At the HSE06 level, monoclinic CaTlInBr3Cl (No. 8) (remark: doubtful: it includes the strain energy of another functional's geometry) shows a mixing enthalpy with respect to Cm CaTlInBr4 and Cm CaTlInCl4 of 4.662 meV atom⁻¹.